Simulation summary

Calculations on GeSiCSn [#25] with DFT-r2SCAN yield a density of states within about 0.2 eV of the Fermi level of 0.146 states/eV per atom.